{"formula": "LaCdSbO", "sg": "P4/nmm", "xc": "full matrix elements in PBEsol, on HSE06's bands", "μn computed using full matrix elements [cm²/Vs]": 28}
{"formula": "rhombohedral CsBaBr3", "sg": "R3c", "xc": "full matrix elements in PBEsol, on HSE06's bands", "μn computed using full matrix elements [cm²/Vs]": 22, "μp (full-matrix-element calculation) [cm²/Vs]": 0.0}
{"formula": "trigonal ordered AgIn0.5Ga0.5O2", "sg": "P-3m1", "case": "carriers: electrons", "xc": "full matrix elements in PBEsol, on HSE06's bands", "μn computed using full matrix elements [cm²/Vs]": 310}
{"formula": "ScAlO3 perovskite", "sg": "Pnma", "xc": "full matrix elements in PBEsol, on HSE06's bands", "μn computed using full matrix elements [cm²/Vs]": 4}